monoclinic C3TaV5 (space group C2/m) by DFT-r2SCAN -> computed band gap 0.00 eV
K2CaCoF6 (space group P2/m) by r2SCAN+U -> mean Bader basin volume (K) 19.8 Å³, mean Bader basin volume (Ca) 10.8 Å³, mean Bader basin volume (Co) 9.2 Å³, mean Bader basin volume (F) 15.5 Å³
La3NbSb5 (space group P63/mcm) by r2SCAN+rVV10 -> resistivity times mean free path along worst axis 52.2 ×10⁻¹⁶ Ω m²
orthorhombic In5Mg2Rh (space group Cmcm) by DFT-r2SCAN -> formation energy -0.22 eV/atom
CaRh6Ge3Sb (space group P-6m2) by DFT-r2SCAN -> interband ε2 (3 eV) 12, interband ε2 (5 eV) 8.0
tetragonal Ca2InNSn (space group P4/mmm) by DFT-r2SCAN -> states at the Fermi level per eV per atom of its element (Ca 3d) 0.16, states at the Fermi level per eV per atom of its element (In 5s) 0.073, states at the Fermi level per eV per atom of its element (In 5p) 0.095, states at the Fermi level per eV per atom of its element (Sn 5s) 0.009, states at the Fermi level per eV per atom of its element (Sn 5p) 0.78, states at the Fermi level per eV per atom of its element (N 2p) 0.17
orthorhombic Al3CuRh4 (space group Pmmm) by DFT-r2SCAN -> mean Bader charge (Rh) -1.61 e, mean Bader charge (Cu) 0.18 e, mean Bader charge (Al) 2.08 e
orthorhombic Sb2Si2Tm5 (space group Cmce) by DFT-r2SCAN -> states at Fermi level with spin-orbit coupling 0.59 per eV per atom
orthorhombic Ca2Ge4IrPt (space group Amm2) by DFT-r2SCAN -> volume 19.3 Å³/atom
orthorhombic Ag5AuZn6 (space group Cmmm) by DFT-r2SCAN -> plasma frequency 8.55 eV, rms Fermi velocity 13.6 ×10⁵ m/s, resistivity times mean free path 9.44 ×10⁻¹⁶ Ω m², lowest plasma frequency 8.30 eV, highest plasma frequency 8.76 eV, resistivity times mean free path along best axis 9.07 ×10⁻¹⁶ Ω m²
BiInSe (space group Pnma) by r2SCAN+rVV10 -> distance to the next valence band 0.00 eV
CsK3I4 (space group P2/c) by r2SCAN+rVV10 -> formation energy -1.70 eV/atom
orthorhombic O4SZn (space group Pmn21) by DFT-HSE06 -> computed band gap 6.23 eV
Tl2Ni2TeO6 (space group C2/m) by r2SCAN+U -> electrons per atom (filled shells, Tl 6s) 1.6, band centre from the valence band top (filled shells, Tl 6s) -4.07 eV, electrons per atom (filled shells, Tl 6p) 0.8, band centre from the valence band top (filled shells, Tl 6p) -4.01 eV, electrons per atom (filled shells, Ni 3d) 8.2, band centre from the valence band top (filled shells, Ni 3d) -2.80 eV
monoclinic As2Te5 (space group C2/m) by r2SCAN+rVV10 -> reflectance (450 nm) 60 %, reflectance (550 nm) 54 %, reflectance (633 nm) 51 %, reflectance (650 nm) 51 %
monoclinic Ag2AlMn2S6 (space group C2/m) by DFT-r2SCAN -> formation energy -0.73 eV/atom